Computed values

Compound, System, Functional, Remark, Vertical charge transition level above the VBM of amorphous In₃GaZn₂O₈ (charge -1 → -2) [eV], E_relax after vertical transition (-1 → -2) [eV], Configuration-coordinate difference ΔQ between the -1 and -2 charge states [amu^½ Å]
Zn replacing Hf near the interface of an amorphous HfO₂ layer on amorphous In₃GaZn₂O₈, "at a depth of 2.5 Å in amorphous HfO₂ from interface 2, 7-fold coordinated by O", HSE06 hybrid DFT, one site in one model; a metastable level; this method missed its lab check, 2.40, 1.37, 5.1